Computed values

crystal	case	method	remark	core-level As 3d5/2 binding energy (from the Fermi level, calibrated to one measured line) [eV]
Mo(110), with half a layer of O in threefold hollows (2×1)	As atom (in AsH; bonded to H, and to 3 Mo of the surface) of reacted AsH3 (split into AsH (on Mo) and 2 × H (on Mo)), coverage 0.89 per nm²	r2SCAN ΔSCF on r2SCAN+rVV10 geometries	its lab check passed, but had no case like this; its calibration, in a metal, may not carry over; other products may be lower	40.29